Calculated properties

ferroelectric LiTaO₃ (R3c, rhombohedral), silver atom occupying a tantalum lattice site (AgTa) by HSE -> distance between Ag and its nearest neighbor O in the +4 charge state 1.94 Å, Ag off-site displacement, q = +4 0.18 Å, distance between Ag and its nearest neighbor O in the +3 charge state 1.95 Å, Ag off-site displacement, q = +3 0.11 Å, distance between Ag and its nearest neighbor O in the 0 charge state 1.97 Å, Ag off-site displacement, q = 0 0.10 Å
HfZrO₄ (Cmmm, orthorhombic), silver in an interstitial position (Agᵢ) by DD-RSH-CAM -> distance between Ag and its nearest neighbor O in the +3 charge state 1.92 Å, distance between Ag and its nearest neighbor O in the +2 charge state 2.00 Å, distance between Ag and its nearest neighbor O in the +1 charge state 2.16 Å, distance between Ag and its nearest neighbor O in the -1 charge state 2.25 Å